Calculated properties

Compound; Space group; System; Theory; Remark; Result
ordered TiSi0.5Ge1.5; Pc, #7; -; GGA-PBEsol; -; computed E_g 0.0 eV
H2KNaSe2; Pm, #6; -; revPBE; -; computed E_g 2.5 eV
ordered Hf0.2Ti0.8Se2; P-3m1, #164; under 6 GPa; PBE+D3(BJ); -; volume change -9.798 %
HfO8TaTi2; Imm2, #44; using the HfTi2VO8 cell parameters; r2SCAN+rVV10; -; "DOS within ~0.4 eV of E_F 0.292 states/eV per atom; spin polarisation near the Fermi level 73.43 %; largest single-site spin moment (m_max) 0.456 μ_B"
Hf5N8Sn; R-3m, #166; -; GGA-PBE; -; computed direct gap E_g,dir 1.638 eV
CGe2Si4; Cm, #8; -; GFN1-xTB (tight binding); -; DOS within ~0.4 eV of E_F 0.102 states/eV per atom
lithium metathioborate (LiBS2); R3m, #160; under 4 GPa; PW91; -; directional harmonic mean hole mass ⟨1/m_h*⟩⁻¹ 0.800 m₀
FeS; Fm-3m; -; PBE+D2; not the ground state; magnetization M 1.5 Bohr magnetons per atom
AgCu2Ni; P-3m1, #164; -; GGA-PBEsol; doubtful; magnetization M 0.0 Bohr magnetons per atom
CdF3GeH3; Pmmm, #47; using the CdSnH3F3 cell parameters; GGA-PBEsol; -; "mean nearest-neighbour distance 1.895 Å; mean bond length between the Ge site and its 6 nearest neighbours 1.911 Å"
B3N2P; Cm, #8; -; GFN1-xTB (tight binding); -; "directional harmonic mean hole mass ⟨1/m_h*⟩⁻¹ 0.619 m₀; VRH shear modulus G 94.01 GPa; Young's modulus (Voigt–Reuss–Hill average) 239.0 GPa; Hill-averaged Poisson ratio 0.271; polycrystalline longitudinal elastic wave velocity v_l 10.67 km/s"
SrCaRu2O6; I-42m; -; r2SCAN meta-GGA; -; "cell parameter a 5.454 Å; unit-cell edge length c 7.960 Å; density 5.972 g/cm³; mean nearest-neighbour distance 2.083 Å; minimum first-shell coordination distance d_min of O 1.981 Å; maximum distance from O to its first-shell neighbors 1.990 Å"
O6RuSr2Zr; P4/mmm, #123; under 4 GPa; GGA-PBE; -; volume 13 Å³ per atom
ordered WSe1.25Te0.75; Cm, #8; +1.6% (100) biaxial strain, out-of-plane dimension fixed; PET-OMAD-S+D3(BJ) (machine-learned potential); -; "elastic strain energy 7.304 meV/atom; mean biaxial stress (tension positive) 3.457 GPa"
ordered MnTe0.75Se0.25; Pm-3m, #221; -; GGA-PBE; not the ground state; volume 23 Å³ per atom
Co2Rh; P-3m1, #164; -; GGA-PBE; -; "DOS within ~0.2 eV of E_F 1.198 states/eV per atom; mean Fermi speed 3.232 10⁵ m/s; spin polarisation near the Fermi level -52.40 %; largest single-site spin moment (m_max) 1.891 μ_B"